| Crystal | Case | Method | Remark | Solution energy with NH3 consumed and H2O released [eV per N] | Dopant-induced shift in the vacuum-level step ΔE_vac (dopant side minus far side) [eV] |
|---|---|---|---|---|---|
| a free-standing (-111) film of 6 cation layers cut from monoclinic (P21/c) HfO2 | bare, doped with 2 N for O and 1 O vacancy per 44 Å² cell, dopants in the second cation layer | PBEsol on r²SCAN+rVV10 geometries | not checked against measurements; includes a move of the O vacancy to the surface | 2.592 | -0.50 |